Simulation summary

Within r2SCAN+rVV10, the reaction NMe2* → NMe* + CH3* (ligand's decomposition on a metal; following HNMe2 → NMe2* + H) on Co(0001) surface, no adsorbates or surface termination groups (0.84 nm² simulation cell) is found to have a R(N-C) in the transition-state geometry, bond broken of 1.98 Å and a lower bound on the imaginary frequency of the transition state of 596 cm^-1.